Calculated properties

DFT (PBEsol) gives FeMn (space group Pmma) (remark: doubtful) a D(E) averaged from about 0.2 eV below to about 0.2 eV above E_F of 1.165 states/eV per atom and an avg. Fermi velocity v_F of 3.096 10⁵ m/s.